Calculated properties

Cu3ZnAl2 [Imma, orthorhombic] was studied in DFT (PBEsol) (remark: without LO-TO splitting), where its highest optical phonon frequency at Γ equals 330 cm^-1.
Cs2MoF6 [P-3m1, trigonal] was studied in HSEsol, where its calculated widest gap in the density of states around E_F equals 4.092 eV, its calculated electronic gap between occupied and empty levels equals 2.118 eV and its maximum local spin moment equals 1.278 Bohr magnetons.
Within DFT (r2SCAN), a Pd3Au4Cu(0 1 0) slab [C2/m, monoclinic] (10.0 Å film) is found to have an average nearest-neighbour interatomic distance of 2.741 angstrom, a film thickness (nucleus to nucleus) of 8.138 angstrom and a shortest interatomic contact of 2.663 angstrom.
Within DFT (r2SCAN), the neutral hydrogen interstitial in V6WMo [Amm2, orthorhombic] (32-atom cell) is found to have a mean density of states in a window of roughly ±0.4 eV centred on E_F of 1.154 states/eV per atom.
Within SCAN+rVV10, substitutional lead on the tin site in ZnSnPSb [I212121, orthorhombic] (1 in 8) (remark: doubtful: it includes the strain energy of another functional's geometry) is found to have an energy of substitution of 0.44 eV.
Within PET-OMat-S+D3(BJ) (machine-learned potential), a freestanding sheet of HfTiSnS6 [Cm, monoclinic] (1 layer) is found to have a formation energy of -1.08 eV per atom.
an AgCu3Au4Sn4(0 1 0) slab [C2/m, monoclinic] (13.1 Å film) was studied in DFT (PBEsol) (remark: doubtful: the k-mesh, or the interpolation on it, may be too coarse), where its mean density of states in a window of roughly ±0.2 eV centred on E_F equals 0.436 states/eV per atom.
Within HSE12s, NbSe2IBr [P-1, triclinic] is found to have a calculated E_gap of 1.77 eV.
Within DFT (LDA), a neutral bromine vacancy (2-fold site) in RbTaSBr4 [C2, monoclinic] (28-atom cell) (remark: doubtful: the moment doesn't fit the electron count, so bands are partly filled on this k-mesh) is found to have a M_tot per cell of 0.849 Bohr magnetons and a maximum local spin moment of 0.470 Bohr magnetons.
W2VSnS8 [Imm2, orthorhombic] was studied in rVV10, where its mean density of states in a window of roughly ±0.4 eV centred on E_F equals 0.269 states/eV per atom, its spin polarisation near the Fermi level equals 25.14 % and its maximum local spin moment equals 1.030 Bohr magnetons.
Within BEEF-vdW, Cu6ZnAl [P-6m2] is found to have a mean density of states in a window of roughly ±0.4 eV centred on E_F of 0.289 states/eV per atom.
Within DFT (r2SCAN), a LiFeO3(1 0 0) slab [Pnna, orthorhombic] (9.5 Å film) (remark: not the ground state) is found to have an average nearest-neighbour interatomic distance of 1.796 angstrom, a film thickness (nucleus to nucleus) of 8.891 angstrom and a shortest interatomic contact of 1.667 angstrom.
Within TM, Sc4Ni6SiGe [P-3m1] (remark: doubtful: it includes the strain energy of another functional's geometry) is found to have a formation energy of -0.72 eV per atom.
Within vdW-DF-cx, Pb5S2I6 [C2/m, monoclinic] is found to have a reciprocal of the direction-averaged inverse hole effective mass of 0.740 mₑ.
Within r²SCAN+D3(BJ)-ATM, a neutral H interstitial in Ba2GaTe4 [P21/m] (28-atom cell) (remark: doubtful) is found to have a mean density of states in a window of roughly ±0.4 eV centred on E_F of 0.107 states/eV per atom.
Within DFT (LDA), substitutional mercury on the gallium site (3-fold site) in Ga2AlN2P [P63mc, hexagonal] (25% Hg) is found to have a mean density of states in a window of roughly ±0.4 eV centred on E_F of 0.177 states/eV per atom.